ωB97X-D3(BJ) gives gaseous RuCpMe (name: (cyclopentadienyl)(methyl)ruthenium) a shortest Ru-C distance (center to ligand) of 2.049 Å, a longest Ru-C distance (center to ligand) of 2.223 Å and a C-Ru-Cp angle of 140 degrees.
PBE0-D3(BJ) gives gaseous Ru(PhEt)(chd) (PhEt: ethylbenzene, chd: 1,3-cyclohexadiene) a shortest Ru-C distance (centre to ligand) of 2.116 Å, a longest Ru-C distance (centre to ligand) of 2.228 Å, an intrinsic atomic orbital charge on the central Ru of 0.58 e and a Bader charge on the central Ru of 0.61 e.
ωB97X-D3(BJ) gives gaseous Ru(allyl)(CO) (name: (allyl)(carbonyl)ruthenium) a shortest Ru-C distance (center to ligand) of 1.878 Å, a longest Ru-C distance (center to ligand) of 2.229 Å and a C-Ru-allyl angle of 129 degrees.
PBE0-D3(BJ) gives gaseous Ru(CO)4(CNMe) (CNMe: methyl isocyanide) a shortest Ru-C distance (centre to ligand) of 1.934 Å, a longest Ru-C distance (centre to ligand) of 1.992 Å, an intrinsic atomic orbital charge on the central Ru of 0.53 e and a Bader charge on the central Ru of 0.73 e.
r2SCAN+rVV10 predicts that Ru(0001) under a methylated silica monolayer that faces it with 4 methyl groups per Si8O12 cell (a model of a low-k dielectric) (remark: an idealized interface) has a shortest Ru-C distance of 3.26 Å, a shortest Ru-H distance of 2.53 Å, a shortest Ru-O distance of 5.00 Å, a shortest Ru-Si distance of 4.94 Å, a work function including the monolayer's own dipole of 4.14 eV and a Bader charge of the monolayer per cell of -0.09 e.
ωB97X-D3(BJ) gives gaseous Ru(CO)3(NH3)⁻ (doublet, anion of: amminetricarbonylruthenium) a shortest Ru-C distance (center to ligand) of 1.841 Å, a longest Ru-C distance (center to ligand) of 1.873 Å, a Ru-N distance of 2.313 Å, a smallest C-Ru-C angle of 94 degrees, a largest C-Ru-C angle of 124 degrees and a smallest C-Ru-N angle of 100 degrees.
ωB97X-D3(BJ) predicts that gaseous Ru(CO)3(PH3)⁺ (doublet, cation of: tricarbonyl(phosphine)ruthenium) has a shortest Ru-C distance (center to ligand) of 1.968 Å, a longest Ru-C distance (center to ligand) of 1.981 Å, a Ru-P distance of 2.380 Å, a smallest C-Ru-C angle of 91 degrees, a largest C-Ru-C angle of 179 degrees and a smallest C-Ru-P angle of 89 degrees.
ωB97X-D3(BJ) gives gaseous Ru(allyl)Br(CO)2⁻ (doublet, anion of: (allyl)bromodicarbonylruthenium) a shortest Ru-C distance (center to ligand) of 1.847 Å, a longest Ru-C distance (center to ligand) of 2.260 Å, a Ru-Br distance of 2.600 Å, a smallest Br-Ru-C angle of 91 degrees, a largest Br-Ru-C angle of 152 degrees and a Br-Ru-allyl angle of 97 degrees.
ωB97X-D3(BJ) predicts that gaseous Ru(allyl)2(CO)2 (name: bis(allyl)dicarbonylruthenium) has a shortest Ru-C distance (center to ligand) of 1.901 Å, a longest Ru-C distance (center to ligand) of 2.241 Å, a C-Ru-C angle of 96 degrees, a smallest C-Ru-allyl angle of 95 degrees, a largest C-Ru-allyl angle of 127 degrees and an allyl-Ru-allyl angle of 119 degrees.
ωB97X-D3(BJ) gives gaseous Ru(CO)4(NCMe) (name: (acetonitrile)tetracarbonylruthenium) a shortest Ru-C distance (center to ligand) of 1.880 Å, a longest Ru-C distance (center to ligand) of 1.948 Å, a Ru-N distance of 2.095 Å, a smallest C-Ru-C angle of 91 degrees, a largest C-Ru-C angle of 120 degrees and a smallest C-Ru-N angle of 89 degrees.
PBE0-D3(BJ) gives gaseous Ru(cod)(CO)3 (cod: 1,5-cyclooctadiene) a shortest Ru-C distance (centre to ligand) of 1.875 Å, a longest Ru-C distance (centre to ligand) of 2.321 Å, an intrinsic atomic orbital charge on the central Ru of 0.61 e and a Bader charge on the central Ru of 0.71 e.
ωB97X-D3(BJ) gives gaseous Ru(EtCp)Et(CO)2⁻ (doublet, anion of: dicarbonyl(ethyl)(ethylcyclopentadienyl)ruthenium) a shortest Ru-C distance (center to ligand) of 1.809 Å, a longest Ru-C distance (center to ligand) of 2.381 Å, a smallest C-Ru-C angle of 86 degrees, a largest C-Ru-C angle of 92 degrees, a smallest C-Ru-EtCp angle of 122 degrees and a largest C-Ru-EtCp angle of 132 degrees.
ωB97X-D3(BJ) gives gaseous RuMe4⁻ (doublet, anion of: tetramethylruthenium) a shortest Ru-C distance (center to ligand) of 2.011 Å, a longest Ru-C distance (center to ligand) of 2.136 Å, a smallest C-Ru-C angle of 98 degrees and a largest C-Ru-C angle of 152 degrees.
ωB97X-D3(BJ) predicts that gaseous Ru(allyl)(CO)3⁻ (singlet, anion of: (allyl)tricarbonylruthenium) has a shortest Ru-C distance (center to ligand) of 1.887 Å, a longest Ru-C distance (center to ligand) of 2.203 Å, a smallest C-Ru-C angle of 93 degrees, a largest C-Ru-C angle of 107 degrees, a smallest C-Ru-allyl angle of 109 degrees and a largest C-Ru-allyl angle of 119 degrees.
ωB97X-D3(BJ) gives gaseous Ru(C6H6)(C4H6)⁻ (doublet, anion of: (benzene)(butadiene)ruthenium) (remark: the ion is at best metastable) a shortest Ru-C distance (center to ligand) of 2.094 Å, a longest Ru-C distance (center to ligand) of 2.622 Å and a C4H6-Ru-C6H6 angle of 175 degrees.
ωB97X-D3(BJ) gives gaseous Ru(EtCp)(CO)2⁺ (singlet, rearranged, cation of: dicarbonyl(ethylcyclopentadienyl)ruthenium) a shortest Ru-C distance of 1.939 Å.
ωB97X-D3(BJ) gives gaseous Ru(C6H6)2⁻ (doublet, rearranged, anion of: bis(benzene)ruthenium) (remark: the ion is at best metastable) a shortest Ru-C distance of 2.002 Å.
ωB97X-D3(BJ) predicts that gaseous Ru(CO)3(NCMe)⁻ (doublet, anion of: (acetonitrile)tricarbonylruthenium) has a shortest Ru-C distance (center to ligand) of 1.861 Å, a longest Ru-C distance (center to ligand) of 1.877 Å, a Ru-N distance of 2.087 Å, a smallest C-Ru-C angle of 95 degrees, a largest C-Ru-C angle of 120 degrees and a smallest C-Ru-N angle of 100 degrees.
ωB97X-D3(BJ) predicts that gaseous Ru(dmbd)(CO)2⁻ (doublet, anion of: dicarbonyl(2,3-dimethylbutadiene)ruthenium) has a shortest Ru-C distance (center to ligand) of 1.866 Å, a longest Ru-C distance (center to ligand) of 2.203 Å, a C-Ru-C angle of 97 degrees, a smallest C-Ru-dmbd angle of 124 degrees and a largest C-Ru-dmbd angle of 131 degrees.
ωB97X-D3(BJ) predicts that gaseous Ru(CO)4(NH3)⁺ (doublet, cation of: amminetetracarbonylruthenium) has a shortest Ru-C distance (center to ligand) of 1.928 Å, a longest Ru-C distance (center to ligand) of 1.989 Å, a Ru-N distance of 2.192 Å, a smallest C-Ru-C angle of 89 degrees, a largest C-Ru-C angle of 168 degrees and a smallest C-Ru-N angle of 89 degrees.
ωB97X-D3(BJ) gives gaseous Ru(chd)(CO)⁻ (doublet, anion of: carbonyl(1,3-cyclohexadiene)ruthenium) a shortest Ru-C distance (center to ligand) of 1.832 Å, a longest Ru-C distance (center to ligand) of 2.172 Å and a C-Ru-chd angle of 132 degrees.
ωB97X-D3(BJ) gives gaseous Ru(MeCp)⁻ (triplet, anion of: (methylcyclopentadienyl)ruthenium) (remark: a ground state's spin is unsure) a shortest Ru-C distance (center to ligand) of 2.098 Å and a longest Ru-C distance (center to ligand) of 2.181 Å.
ωB97X-D3(BJ) gives gaseous Ru(dmpd)2⁻ (doublet, rearranged, anion of: bis(2,4-dimethylpentadienyl)ruthenium) (remark: the ion is at best metastable) a shortest Ru-C distance of 2.070 Å.
ωB97X-D3(BJ) predicts that gaseous Ru(CO)4(CNMe)⁻ (doublet, in loosely held pieces, anion of: tetracarbonyl(methyl isocyanide)ruthenium) has a shortest Ru-C distance of 1.881 Å.
PBE0-D3(BJ) predicts that gaseous Ru(EtCp)2 has a shortest Ru-C distance (centre to ligand) of 2.169 Å, a longest Ru-C distance (centre to ligand) of 2.181 Å, an intrinsic atomic orbital charge on the central Ru of 0.57 e and a Bader charge on the central Ru of 0.61 e.
ωB97X-D3(BJ) gives gaseous Ru(C4H6)(CO)3⁻ (doublet, rearranged, anion of: (butadiene)tricarbonylruthenium) a shortest Ru-C distance of 1.865 Å.
ωB97X-D3(BJ) gives gaseous Ru(EtCp)Et (name: ethyl(ethylcyclopentadienyl)ruthenium) a shortest Ru-C distance (center to ligand) of 2.051 Å, a longest Ru-C distance (center to ligand) of 2.216 Å and a C-Ru-EtCp angle of 141 degrees.
ωB97X-D3(BJ) gives gaseous Ru(CO)2(NH3)⁺ (doublet, cation of: amminedicarbonylruthenium) a shortest Ru-C distance (center to ligand) of 1.845 Å, a longest Ru-C distance (center to ligand) of 1.918 Å, a Ru-N distance of 2.178 Å, a C-Ru-C angle of 88 degrees, a smallest C-Ru-N angle of 96 degrees and a largest C-Ru-N angle of 177 degrees.
ωB97X-D3(BJ) gives gaseous RuCpCl⁻ (doublet, anion of: chloro(cyclopentadienyl)ruthenium) (remark: a ground state's spin is unsure) a shortest Ru-C distance (center to ligand) of 2.112 Å, a longest Ru-C distance (center to ligand) of 2.220 Å, a Ru-Cl distance of 2.367 Å and a Cl-Ru-Cp angle of 166 degrees.
ωB97X-D3(BJ) gives gaseous RuMe(CO)⁻ (triplet, anion of: carbonyl(methyl)ruthenium) (remark: a ground state's spin is unsure) a shortest Ru-C distance (center to ligand) of 1.827 Å, a longest Ru-C distance (center to ligand) of 2.208 Å and a C-Ru-C angle of 178 degrees.
PBE0-D3(BJ) predicts that gaseous Ru(MeCp)2 has a shortest Ru-C distance (centre to ligand) of 2.168 Å, a longest Ru-C distance (centre to ligand) of 2.175 Å, an intrinsic atomic orbital charge on the central Ru of 0.57 e and a Bader charge on the central Ru of 0.61 e.
ωB97X-D3(BJ) gives gaseous Ru(CO)3(N2) (name: tricarbonyl(dinitrogen)ruthenium) a shortest Ru-C distance (center to ligand) of 1.871 Å, a longest Ru-C distance (center to ligand) of 1.918 Å, a Ru-N distance (center to ligand) of 2.071 Å, a smallest C-Ru-C angle of 89 degrees, a largest C-Ru-C angle of 143 degrees and a smallest C-Ru-N angle of 93 degrees.